B substituting for Si in Cu2MnSiSe4 [I-42m] (1 in 4) was studied in PET-OMat-S (machine-learned potential), where its substitutional energy equals 0.91 eV.
Within HSE12, an InRh3(100) slab [Pmmn, orthorhombic] (film thickness 6.8 Å) is found to have a density of states within about 0.2 eV of the Fermi energy of 0.523 states/eV per atom.
S substituting for Se in Sr2Mn2OSe2F2 [I4/mmm] (1 in 8) was studied in r2SCAN+rVV10 (remark: doubtful: it includes the strain energy of another functional's geometry), where its substitutional energy equals -0.32 eV.
Mercury replacing thallium (site 1 of 4) in Tl4SiS4 [Cc, monoclinic] (site fraction 1/16) was studied in HSE06, where its calculated largest gap near EF equals 1.062 eV, its calculated energy separation between the highest filled and lowest empty states equals 0.617 eV, its M_tot per cell equals 1 Bohr magnetons and its maximum local spin moment equals 0.214 Bohr magnetons. In experiments on undoped Tl4SiS4 (phase not stated), the band gap is 2.2 eV.
an In3NiPd(10-10) slab [P-3m1, trigonal] (film thickness 11.5 Å) was studied in r2SCAN, where its WF equals 4.45 eV.
an InPt2Y(010) slab [P21/m, monoclinic] (film thickness 8.7 Å) was studied in r2SCAN, where its density of states within about 0.2 eV of the Fermi energy equals 0.417 states/eV per atom.
V4N3 [Fmmm, orthorhombic] was studied in PET-OMat-S (machine-learned potential), where its volume per atom equals 9.6 Å3/atom.
an AuSrP(001) slab [P213, cubic] (film thickness 9.8 Å) was studied in PBEsol+D3, where its E_vac − E_CBM equals 3.14 eV.
Within HSE06, a PtLaSbO6(11-20) slab [P312, trigonal] (film thickness 5.3 Å) is found to have an ionization potential of 7.17 eV.
Within r2SCAN, a neutral Al vacancy (next to 4 Sb) in Ga2Al4AsSb5 [C2] (36-atom cell, from the pure elements) is found to have a defect formation enthalpy ΔHf of 2.83 eV.
A neutral tin antisite on the selenium site (site 5 of 5) in Sn2Zr2S3Se5 [P3m1, trigonal] (36-atom supercell, elemental reference states) was studied in r2SCAN (remark: doubtful: it includes the strain energy of another functional's geometry), where its defect formation enthalpy ΔHf equals 3.79 eV.
a TiHf4N5(110) slab [I4/m, tetragonal] (film thickness 19.9 Å) was studied in PBEsol+DMFT, where its max. long-lived d moment (PM state) equals 0.188 Bohr magnetons, its largest unscreened (instantaneous) d-shell local moment equals 1.462 Bohr magnetons and its effective mass enhancement equals 1.095.
Within r2SCAN+D4, Na2HOBr [P21/m, monoclinic] is found to have a calculated direct gap Eg,dir of 4.339 eV.
Ga9Cu2Sc3 [Immm, orthorhombic] was studied in r2SCAN+rVV10, where its density of states within about 0.4 eV of the Fermi energy equals 0.323 states/eV per atom.
a ZnAuY2(110) slab [Fm-3m, cubic] (film thickness 7.5 Å) was studied in r2SCAN, where its density of states within about 0.2 eV of the Fermi energy equals 0.834 states/eV per atom.
PtSnSSe3 [P3m1, trigonal] was studied in r2SCAN+D3(BJ), where its density of states within about 0.4 eV of the Fermi energy equals 0.060 states/eV per atom.